Calculations on trigonal GeSiCSn in P3m1 with RPBE yield a density of states within about 0.2 eV of the Fermi energy of 0.059 states/eV per atom.
Calculations on trigonal Hf₃CN₂ in P3̄m1 (+2% uniaxial strain along [0001]) with PBE yield a density of states within about 0.2 eV of the Fermi energy of 0.262 states/eV per atom.
Calculations on orthorhombic Mn₅FeSn₂ in Amm2 (at 15 GPa) with PBEsol (remark: doubtful) yield a density of states within about 0.2 eV of the Fermi energy of 0.751 states/eV per atom and a spin polarization near the Fermi level of 31.69 %.
Calculations on AlMoN2 in P-3m1 (on the lattice of CrMoN2) with PBEsol yield a density of states within about 0.2 eV of the Fermi energy of 0.260 states/eV per atom and an avg. Fermi velocity v_F of 6.519 10⁵ m/s.